Simulation summary

## VNiGe (110) (Pnma), d_slab = 9.3 Å
DFT (r2SCAN) results
work function: 4.32 eV

## Li2TiF6 (P-31m), neutral fluorine monovacancy, calculated in a cell of 27 atoms
DFT (LDA) results
remark: doubtful
net spin moment of the cell: 0.134 μB
largest spin moment on one atom: 0.448 μB

## Rh3Co (P63/mmc), neutral Rh-on-Co antisite, 24-atom cell, Co-rich
PET-OMat-S (machine-learned potential) results
formation energy: 0.03 eV

## Cr3CAs (Cmcm)
PBEsol+DMFT results
remark: not the ground state
largest lasting moment of a d shell in the paramagnet: 0.718 μB
largest instantaneous moment of a d shell: 2.047 μB